Simulation summary

r2SCAN+rVV10 run on Cd1 Cl6 Pt1 [P-31c], at 300 K finished: median speed of the phonons responsible for heat conduction along the easiest heat-flow direction = 1.2 km s⁻¹, median lifetime of the phonons responsible for heat conduction along the easiest heat-flow direction = 14 ps